formula	symmetry	system	method	result
CrFeB4	P-6m2	-2% uniaxial strain along [1-100]	PW91	electronic DOS in a window of about ±0.2 eV centered on the Fermi energy 0.466 states/eV per atom
Ti4VCN4	R3m	+1% uniaxial strain along [0001]	r2SCAN meta-GGA	electronic DOS in a window of about ±0.2 eV centered on the Fermi energy 0.464 states/eV per atom
WRuO4	Cmmm	+1% biaxial strain in the (010) plane	DFT (PBEsol)	electronic DOS in a window of about ±0.2 eV centered on the Fermi energy 0.470 states/eV per atom; E(ε) − E(0) 4.212 meV/atom; average in-plane stress (σ_xx + σ_yy)/2 (tensile > 0) 6.445 GPa
Nb3ZrCN3	Pm	+2.4% biaxial strain in the (001) plane, other dimensions held	DFT (PBE)	electronic DOS in a window of about ±0.2 eV centered on the Fermi energy 0.424 states/eV per atom
CrTiHfN3	I4mm	-	DFT (PBE)	electronic DOS in a window of about ±0.2 eV centered on the Fermi energy 0.361 states/eV per atom; spin polarization near the Fermi level -9.62 %; highest spin moment of any atom 2.141 μB
rock-salt lanthanum monoselenide	-	-	TPSS	electronic DOS in a window of about ±0.2 eV centered on the Fermi energy 0.605 states/eV per atom; mean Fermi velocity ⟨v_F⟩ 6.834 10⁵ m/s
In2CuSn	C2/m	at 2 GPa	DFT (PBE)	electronic DOS in a window of about ±0.2 eV centered on the Fermi energy 0.381 states/eV per atom; mean Fermi velocity ⟨v_F⟩ 11.26 10⁵ m/s
Sr2NbWO6	P4/m	at 12 GPa	DFT (PBEsol)	electronic DOS in a window of about ±0.2 eV centered on the Fermi energy 0.231 states/eV per atom